{"formula": "Cu2 Fe1 O7 Rh3", "sg": "#2", "xc": "r2SCAN+U", "largest atom-resolved magnetic moment [μB]": 3.72, "magnetization [T]": 0.00, "ferromagnetic stabilization energy relative to the lowest competing magnetic order [meV per magnetic atom]": -144}